DFT results

According to r2SCAN+rVV10, the reaction Al(PMe3)* + PMe3(g) → Al(PMe3)2* at the added Al atom (originally bonded to 5 F) on AlF<sub>3</sub>/α-AlF<sub>3</sub>(01-12) with one AlF<sub>3</sub> unit added (1.92 nm² surface cell) (remark: not checked against measurements; a state may be metastable) has a ΔE<sub>uptake</sub> of the ligand of -1.46 eV. According to RPBE//r2SCAN+rVV10, the reaction Al* + F* + Zn(C2H5)2(g) → Al(C2H5)* + ZnF(C2H5)(g) at a top Al atom (originally bonded to 3 F and 3 O) on fluorinated α-Al<sub>2</sub>O<sub>3</sub>(0001) with 10.2×10¹⁴ F/cm² (rebuilt surface, 1.37 nm² simulation cell) (remark: not checked against measurements; a state may be metastable; the starting site has a lower form; the surface has many rebuilt forms, and lower ones may exist) has a ΔE<sub>uptake</sub> of the ligand of 0.70 eV.